Calculations on Al<sub>Y</sub>–v<sub>O</sub> in cubic O<sub>3</sub>Y<sub>2</sub> (charge +2, on the Y site with 6 O at 2.25 to 2.33 Å, atom: Al with 4 O at 1.82 to 1.85 Å, part of the defect) with HSE06 ΔSCF on r2SCAN geometries (remark: such values missed their lab check, which had only other elements) yield an Al 2p core-level shift with respect to Al_Y in the 0 charge state of 0.47 eV. With r2SCAN ΔSCF on HSE06 geometries, we obtain for an Al atom (bonded to 3 N at 1.85 to 1.86 Å; 2.0 Å from the defect's centre; 3.5 Å into the Al0.25Ga0.75N from the interface at the N face (000-1) of GaN) at an N vacancy (charge +1; 4.1 Å into the Al0.25Ga0.75N from the interface at the N face (000-1) of GaN) in a stack of pseudomorphic Al0.25Ga0.75N on GaN(0001) (remark: atoms' shifts narrowly missed their lab check; one small model of the interface; the alloy is an ordered stand-in; the frozen core made Al's shifts 12% off in test molecules) an Al 2p CLS vs. the same atom with the defect absent of 0.73 eV. With HSE06 ΔSCF, we obtain for an Al atom (bonded to 4 O at 1.73 to 1.85 Å; 2.1 Å from the defect's centre; 5.1 Å into the amorphous Al2O3 from the interface) at an O vacancy (charge +2; 5.2 Å into the amorphous Al2O3 from the interface) in a stack of amorphous Al2O3 on amorphous In3GaZn2O8 (remark: atoms' shifts narrowly missed their lab check; one small model of the interface; includes a wider rearrangement of the stack; the frozen core made Al's shifts 12% off in test molecules; not converged with the cell's size) an Al 2p CLS vs. the same atom with the defect absent of 0.84 eV. With PBEsol ΔSCF on HSE06 geometries, we obtain for an Al atom (bonded to 5 O at 1.71 to 2.08 Å; 3.2 Å from the defect's centre; 0.8 Å into the amorphous Al2O3 from the interface) at an O vacancy (charge +2; 0.1 Å into the amorphous Al2O3 from the interface) in a stack of a-HfO<sub>2</sub>/a-Al<sub>2</sub>O<sub>3</sub> stack (remark: atoms' shifts narrowly missed their lab check; one small model of the interface; includes a wider rearrangement of the stack; atoms move off their sites; a lower structure may be missing; the frozen core made Al's shifts 12% off in test molecules) an Al 2p CLS vs. the same atom with the defect absent of 0.23 eV, an initial-state term of ΔE<sub>B</sub>(Al 2p) relative to the same atom in the defect-free model of 0.23 eV and a core-hole screening contribution to the Al 2p shift with respect to the same atom in the absence of the defect of 0.00 eV. With r2SCAN ΔSCF on HSE06 geometries, we obtain for an Al atom (bonded to 5 O at 1.82 to 1.92 Å; 1.9 Å from the defect's centre; 4.9 Å into the amorphous Al2O3 from the interface) at an O vacancy (charge +2; 4.3 Å into the amorphous Al2O3 from the interface) in a stack of (001)Si/Al<sub>2</sub>O<sub>3</sub> structure (remark: atoms' shifts narrowly missed their lab check; one small model of the interface; includes a wider rearrangement of the stack; an unsure alignment; the frozen core made Al's shifts 12% off in test molecules) an Al 2p CLS vs. the same atom with the defect absent of 0.90 eV. Calculations on an Al atom (bonded to 3 O at 1.68 to 1.79 Å and 1 H at 1.69 Å; bonded to the added H; 1.2 Å into the amorphous Al2O3 from the interface) at an O vacancy with added H (charge +1; 1.1 Å into the amorphous Al2O3 from the interface) in a stack of amorphous Al2O3 on amorphous SiO2 with HSE06 ΔSCF (remark: atoms' shifts narrowly missed their lab check; one small model of the interface; the frozen core made Al's shifts 12% off in test molecules) yield an Al 2p CLS vs. the same atom with the defect absent of 0.62 eV. With PBEsol ΔSCF on HSE06 geometries, we obtain for an Al atom (bonded to 3 O at 1.79 to 2.00 Å and 1 N at 1.89 Å; 2.2 Å from the defect's centre; 1.1 Å into the amorphous Al2O3 from the interface at the N face (000-1) of Al0.25Ga0.75N) at an O vacancy (charge +2; 1.7 Å into the amorphous Al2O3 from the interface at the N face (000-1) of Al0.25Ga0.75N) in a stack of Al<sub>2</sub>O<sub>3</sub>/Al<sub>0.25</sub>Ga<sub>0.75</sub>N(0001) stack (remark: atoms' shifts narrowly missed their lab check; one small model of the interface; the glass has partly ordered; includes a wider rearrangement of the stack; the frozen core made Al's shifts 12% off in test molecules; includes this model's interface dipole) an Al 2p binding energy shift referenced to the average in the interior of defect-free Al<sub>0.25</sub>Ga<sub>0.75</sub>N of 2.69 eV, an initial-state contribution to the Al 2p core-level shift relative to the mean line position inside defect-free Al<sub>0.25</sub>Ga<sub>0.75</sub>N of 2.37 eV and an Al 2p CLS, final-state term (zero at the mean line inside defect-free Al<sub>0.25</sub>Ga<sub>0.75</sub>N) of 0.32 eV. Calculations on an Al atom (bonded to 4 O at 1.78 to 1.86 Å; 1.7 Å from the defect's centre; 3.0 Å into the amorphous Al2O3 from the interface) at an O vacancy (charge +2; 1.9 Å into the amorphous Al2O3 from the interface) in a stack of a-Al<sub>2</sub>O<sub>3</sub>/β-Ga<sub>2</sub>O<sub>3</sub>(-201) with HSE06 ΔSCF (remark: atoms' shifts narrowly missed their lab check; one small model of the interface; the glass has partly ordered; the frozen core made Al's shifts 12% off in test molecules) yield a ΔBE(Al 2p) vs. the interior mean of defect-free amorphous Al<sub>2</sub>O<sub>3</sub> of 1.16 eV. Calculations on the point defect Ti<sub>Al</sub> in rhombohedral AlLaO<sub>3</sub> in R-3c (charge +1, atom: Al with 6 O at 1.88 to 1.91 Å, 3.8 Å from the defect) with PBEsol ΔSCF on r2SCAN geometries (remark: such values missed their lab check, which had only other elements) yield an Al 2p BE shift vs. pristine crystal of 0.09 eV. Calculations on Al<sub>La</sub>–Ge<sub>La</sub> in hexagonal La<sub>2</sub>O<sub>3</sub> in P-3m1 (charge -3, atom: Al with 4 O at 1.76 to 1.80 Å, part of the defect) with r2SCAN ΔSCF (remark: such values missed their lab check, which had only other elements) yield an Al 2p core-level shift with respect to Al_La in the 0 charge state of -0.46 eV, an initial-state contribution to the Al 2p core-level shift relative to substitutional Al on the La site in charge state 0 of -0.42 eV and a final-state contribution to the Al 2p core-level shift relative to Al on the La site in charge state 0 of -0.04 eV. With r2SCAN ΔSCF, we obtain for Al<sub>Zr</sub>–Sr<sub>Zr</sub> in m-O<sub>2</sub>Zr (charge -3, atom: Al with 6 O at 1.81 to 2.17 Å, part of the defect) (remark: such values missed their lab check, which had only other elements) an Al 2p core-level shift with respect to Al_Zr in the -1 charge state of -0.63 eV, an initial-state contribution to the Al 2p core-level shift relative to substitutional Al on the Zr site in charge state -1 of -0.65 eV and a final-state contribution to the Al 2p core-level shift relative to Al on the Zr site in charge state -1 of 0.02 eV. Calculations on an Al atom (bonded to 4 O at 1.76 to 2.02 Å and 1 S at 2.26 Å; bonded to the added S; 0.1 Å into the amorphous InGa3Zn2O8 from the interface) at an O vacancy with added S (charge 0; 0.6 Å into the amorphous Al2O3 from the interface) in a stack of a-Al<sub>2</sub>O<sub>3</sub>/a-InGa<sub>3</sub>Zn<sub>2</sub>O<sub>8</sub> stack with PBEsol ΔSCF on HSE06 geometries (remark: atoms' shifts narrowly missed their lab check; one small model of the interface; includes a wider rearrangement of the stack; the frozen core made Al's shifts 12% off in test molecules) yield an Al 2p CLS vs. the same atom with the defect absent of -0.07 eV, an initial-state term of ΔE<sub>B</sub>(Al 2p) relative to the same atom in the defect-free model of 0.16 eV and a core-hole screening contribution to the Al 2p shift with respect to the same atom in the absence of the defect of -0.23 eV.